crystal	space group	system	functional	result
Sc$_{3}$Ni$_{2}$Zn	P4/mmm	in the Sc$_{3}$Pd$_{2}$Zn lattice	GGA-PBEsol	D(E) averaged from about 0.2 eV below to about 0.2 eV above E$_{F}$ 0.714 states/eV per atom
NiCu$_{2}$Al	I4/mmm	-	LDA	D(E) averaged from about 0.2 eV below to about 0.2 eV above E$_{F}$ 0.402 states/eV per atom; average Fermi velocity 7.243 10⁵ m/s
HfCuSn	F-43m	-	HISS+SOC	D(E) averaged from about 0.2 eV below to about 0.2 eV above E$_{F}$ 0.388 states/eV per atom; average Fermi velocity 7.199 10⁵ m/s
beta-Sn	I41/amd	+2.4% biaxial strain in the (100) plane	MS1	D(E) averaged from about 0.2 eV below to about 0.2 eV above E$_{F}$ 0.459 states/eV per atom; average Fermi velocity 13.24 10⁵ m/s; E(ε) − E(0) -2.065 meV/atom; mean in-plane stress σ$_{∥}$ (positive = tensile) 0.397 GPa
MgLuYAl	F$\bar{4}$3m	-	r²SCAN	D(E) averaged from about 0.2 eV below to about 0.2 eV above E$_{F}$ 0.505 states/eV per atom; average Fermi velocity 4.573 10⁵ m/s; Voigt–Reuss–Hill shear modulus 40.19 GPa; E$_{Hill}$ 98.54 GPa; elastic stiffness c11 83.96 GPa; elastic stiffness c12 47.96 GPa
SrTiPt$_{2}$Ga	I$\bar{4}$m2	-1.5% biaxial strain parallel to (001)	r²SCAN	D(E) averaged from about 0.2 eV below to about 0.2 eV above E$_{F}$ 0.907 states/eV per atom; E(ε) − E(0) 3.583 meV/atom; mean in-plane stress σ$_{∥}$ (positive = tensile) -2.015 GPa
LaCu$_{2}$Zn$_{2}$	I4/mmm	+3% biaxial strain parallel to (110)	LDA	D(E) averaged from about 0.2 eV below to about 0.2 eV above E$_{F}$ 0.617 states/eV per atom
Ta$_{6}$Nb	R$\bar{3}$	-	GGA-PBEsol	D(E) averaged from about 0.2 eV below to about 0.2 eV above E$_{F}$ 1.344 states/eV per atom; Voigt–Reuss–Hill shear modulus 63.91 GPa; E$_{Hill}$ 173.6 GPa; elastic stiffness c11 294.8 GPa; elastic stiffness c12 163.8 GPa; elastic stiffness c13 158.2 GPa